Computed values

DFT (PBEsol) predicts that a neutral Va_Al center (site 3 of 3) in Sc4Al3N7 (Cm, No. 8) (supercell of 42 atoms) (remark: doubtful: the moment doesn't fit the electron count, so bands are partly filled on this k-mesh) has a theoretical widest gap near the Fermi level of 0.602 eV and a theoretical gap between filled and empty levels of 0.000 eV.

HSE06 hybrid DFT gives a N_O center (6-fold site) in Rb2LaNb2O7Cl (P4/mmm, No. 123) (dopant: N, 14.3%) a theoretical widest gap near the Fermi level of 0.297 eV and a net spin moment of the cell of 1 μB.

PBEsol+D3 gives a neutral Va_O center (site 4 of 4) in JBW-type silicon dioxide (supercell of 36 atoms) a theoretical widest gap near the Fermi level of 5.898 eV and a theoretical gap between filled and empty levels of 5.898 eV. Experimentally, undoped SiO2 (phase not stated) has a band gap of 9.0 eV (300 K).

DFT (PBEsol) predicts that vanadium substituting for W in WMo2Se2Te4 (P-6m2, No. 187) (1/4 substitution) has a theoretical widest gap near the Fermi level of 0.379 eV and a theoretical gap between filled and empty levels of 0.000 eV.

HSE06+D3(BJ) gives a neutral Va_Se center (site 4 of 4) in ordered InTe0.375Se0.5S0.125 (P3m1, No. 156) (supercell of 48 atoms) a theoretical widest gap near the Fermi level of 0.732 eV and a theoretical gap between filled and empty levels of 0.732 eV.

WC predicts that K3SiF7 (P4/mbm, No. 127) has a theoretical widest gap near the Fermi level of 6.311 eV and a theoretical gap between filled and empty levels of 6.311 eV.

HSE06 hybrid DFT predicts that Ag3SbSe3 (R-3) has a theoretical widest gap near the Fermi level of 1.073 eV and a theoretical gap between filled and empty levels of 1.073 eV.

DD-r²SCANH gives ordered HfSn0.5Ge0.5O4 (Pmmm, No. 47) a theoretical widest gap near the Fermi level of 4.429 eV and a theoretical gap between filled and empty levels of 4.429 eV.

r2SCAN meta-GGA gives Sc substituting for Ba (10-fold site) in Ba3SiO5 (I4/mcm) (1 in 12) a theoretical widest gap near the Fermi level of 3.115 eV and a theoretical gap between filled and empty levels of 0.993 eV.

r2SCAN meta-GGA gives Pd substituting for Al in beta-Al2TiO5 (Cmcm) (12.5% Pd) a theoretical widest gap near the Fermi level of 1.202 eV and a theoretical gap between filled and empty levels of 1.202 eV.

AM05 predicts that Ga7P2As5 (I-4m2) has a theoretical widest gap near the Fermi level of 0.923 eV and a theoretical gap between filled and empty levels of 0.923 eV.

HISS gives GaAl7As4Sb4 (R3m) a theoretical widest gap near the Fermi level of 1.391 eV and a theoretical gap between filled and empty levels of 1.391 eV.